We ran hybrid DFT (HSE06) on the Mn-Sc pair (Mn_Ga–Sc_Ga) in Ga1 N1 (charge -1, spin 5/2, about Cs symmetry, nucleus: Sc with 4 N at 2.02 to 2.07 Å, part of the defect, 3.2 Å from the atom with the most spin) (remark: not checked against measurements) and found that its quadrupole coupling eQVzz/h of ⁴⁵Sc is 8.06 MHz and its field-gradient asymmetry η is 0.27.
When Sc on Hf's site in HfSiO4 in I41/amd (charge +1, spin 1, about C1 symmetry, nucleus: Sc with 8 O at 2.05 to 2.77 Å, part of the defect, 2.29 Å from the atom with the most spin) is calculated with r2SCAN on HSE06 geometries (remark: not checked against measurements; a lower, rearranged state exists), the quadrupole coupling eQVzz/h of ⁴⁵Sc is -17.6 MHz.
When a Sc dopant on a La site in A-La₂O₃ (charge +1, spin 1/2, about Cs symmetry, nucleus: Sc with 4 O at 1.99 to 2.02 Å, part of the defect, 3.15 Å from the atom with the most spin) is calculated with r2SCAN on HSE06 geometries (remark: not checked against measurements), the quadrupole coupling eQVzz/h of ⁴⁵Sc is -31.7 MHz.
When the Al-Sc pair (Al_Hf–Sc_Hf) in Hf1 O2 in Pca2₁ (charge -1, spin 1/2, about C1 symmetry, nucleus: Sc with 7 O at 2.04 to 2.57 Å, part of the defect, 2.57 Å from the atom with the most spin) is calculated with DD-PBE0 on HSE06 geometries (remark: not checked against measurements; this charge is never the stable one; the electron may be partly the host's own), the quadrupole coupling eQVzz/h of ⁴⁵Sc is -19.7 MHz.
When Sc on Si's site next to interstitial C in 4H-SiC in P63mc (4H polytype, charge -2, spin 1/2, on the quasi-cubic site of Si, about Cs symmetry, nucleus: Sc with 5 C at 2.09 to 2.17 Å, part of the defect, 2.09 Å from the atom with the most spin) is calculated with PBEsol on HSE06 geometries (remark: not checked against measurements; the sign means little, as η is near 1), the quadrupole coupling eQVzz/h of ⁴⁵Sc is 20.9 MHz.
When Sc on Zr's site next to Sc on Zr's site in monoclinic ZrO2 in P21/c (charge -1, spin 1/2, about C1 symmetry, nucleus: Sc with 7 O at 2.06 to 2.35 Å, part of the defect, 2.19 Å from the atom with the most spin) is calculated with r2SCAN on HSE06 geometries (remark: not checked against measurements; this charge is never the stable one), the quadrupole coupling eQVzz/h of ⁴⁵Sc is -11.6 MHz.
When Be on Al's site next to Sc on Al's site in wurtzite AlN in P63mc (charge +1, spin 1, about C1 symmetry, nucleus: Sc with 4 N at 2.02 to 2.14 Å, part of the defect, 3.77 Å from the atom with the most spin) is calculated with DD-PBE0 on HSE06 geometries (remark: not checked against measurements), the quadrupole coupling eQVzz/h of ⁴⁵Sc is -19.1 MHz.